Simulation summary

Calculations on a neutral vacant Si site (VSi) (site 2 of 4) in monoclinic GeSi4 (No. 12) (30 atoms/cell) with PBE (remark: doubtful) yield a total spin magnetic moment of the cell of 0.371 μ_B and a largest atomic spin magnetic moment of 0.056 μ_B.

With PBE, we obtain for a neutral S-on-Se antisite defect (SSe) (site 1 of 4) in trigonal TiHf3S4Se4 (No. 156) (48 atoms/cell) a calculated energy gap between occupied and unoccupied states of 0.161 eV.

With PBE, we obtain for the (10-10) facet of rhombohedral AlScN2 (No. 166) (4.4 Å thick film) an EA of 3.32 eV.

With r2SCAN, we obtain for trigonal MoN (No. 156) a DOS within ~0.4 eV of E_F of 0.524 states/eV per atom.

Calculations on cubic Na6O2BrCl (No. 225) with PBE yield an electron effective mass m* of 0.33 m0.

Calculations on the (100) facet of orthorhombic TiZrO4 (No. 51) (5.8 Å thick film) with r2SCAN yield an average nearest-neighbor distance of 1.921 Å, a slab thickness between the outermost nuclei of 4.968 Å and a minimum distance between any two atoms of 1.796 Å.

With PBE, we obtain for a neutral Li interstitial defect (Li_i) in hexagonal MoWSe4 (No. 187) (24-atom cell, chemical potentials of the pure elements) (remark: doubtful: it includes the strain energy of another functional's geometry) a formation energy of -0.14 eV.

Calculations on ScZrRu3Ni3 (P-4m2) with LDA yield a DOS within ~0.4 eV of E_F of 1.040 states/eV per atom.

Calculations on the (001) surface of InBi (P4/nmm) (9.7 Å film) with PBEsol yield a work function Φ of 4.36 eV.

With SevenNet-l3i5 (machine-learned potential), we obtain for a nanosheet of monoclinic Mo2Te3S (No. 8) (1-layer slab) (remark: doubtful: it includes the strain energy of another functional's geometry) a formation energy per atom of -0.40 eV/atom.

With LDA, we obtain for orthorhombic Hg3CdBr8 (No. 25) a harmonic mean of the directional hole effective masses of 0.537 m0.

With LDA, we obtain for the (110) facet of zinc blende SnC (5.3 Å thick hydrogen-passivated film) an EA of 2.52 eV.